First-principles data

N on O's site near the interface of amorphous Al2O3 on amorphous InGaZnO4, 2.6 Å into the amorphous Al2O3 from interface 2, at a site bonded to 2 Al by TASK (remark: one site in one model; the glass itself may hold the carrier; includes a wider rearrangement of the stack; not converged with the cell's size; an unsure charge correction; its depth differs with its charge; the same calculation in HSE06 missed its lab check) => thermodynamic charge-state transition energy (+4/+1) measured from the valence band top of amorphous InGaZnO4 0.52 eV
substitutional C on the O site plus added H near the a-SiO2/a-InGaZnO4 heterointerface (interface model 2), 1.9 angstroms inside the InGaZnO4 (amorphous) from interface 1 by DFT-r2SCAN (remark: one site in one model; a metastable level in HSE06; the glass itself may hold the carrier; the same calculation in HSE06 missed its lab check) => thermodynamic charge-state transition energy (+2/+1) measured from the valence band top of amorphous InGaZnO4 0.71 eV
V_Ga decorated with H near the a-HfO2/a-InGaZnO4 interface, 1.0 angstroms inside the InGaZnO4 (amorphous) from interface 1 by HISS (remark: one site in one model; includes a wider rearrangement of the stack; an unsure charge correction; its depth differs with its charge; the same calculation in HSE06 missed its lab check) => thermodynamic charge-state transition energy (+3/+1) measured from the valence band top of amorphous InGaZnO4 1.74 eV, thermodynamic charge-state transition energy (+1/0) measured from the valence band top of amorphous InGaZnO4 2.49 eV